## bare W(110) surface versus an amorphous Si3N4 surface with 4.3 NH2 per nm² and 4.3 NH per nm², initial uptake of TaCl5 after the inhibitor (dimethylamino)trimethylsilane (100 Pa; a layer with a one-molecule gap in each cell wherever it stays), precursor partial pressure 10 Pa
transition-state theory on optB88-vdW//r2SCAN+rVV10 (no better than guessing on published processes) results
remark: r2SCAN+rVV10 missed its lab check on sticking probabilities; first steps on ideal surfaces, not a film's selectivity; one patch of a glass that a learned potential made; the slab has a lower form; this approach missed its lab check on selectivity; uptake on W(110) may be too high
lg of the substrate-to-substrate uptake rate ratio, W(110) divided by Si3N4, T = 250 °C: 0.0
lg of the substrate-to-substrate uptake rate ratio, W(110) divided by Si3N4, T = 400 °C: 0.0
lg of the substrate-to-substrate uptake rate ratio, W(110) divided by Si3N4, T = 550 °C: 0.1